We ran r2SCAN+rVV10 on a shorted capacitor of tetragonal (P42/nmc) ZrO2 (100) between RuAl(110) electrodes (8 cation planes thick, clamped to the polar phase's lattice, pseudocubic indices, fourfold axis in the plane along the polar phase's long axis, CsCl-type RuAl strained to fit the film, abrupt single-domain model, at the wider of its two interfaces) (remark: not checked against measurements) and found that its areal density of O(film)–Al(electrode) contacts is 7.5 per nm², its closest O(film)···Al(electrode) contact is 1.81 Å, its avg. contact length, film O to electrode Al is 1.82 Å, its areal density of O(film)–Ru(electrode) contacts is 10.0 per nm², its closest O(film)···Ru(electrode) contact is 2.21 Å and its avg. contact length, film O to electrode Ru is 2.29 Å.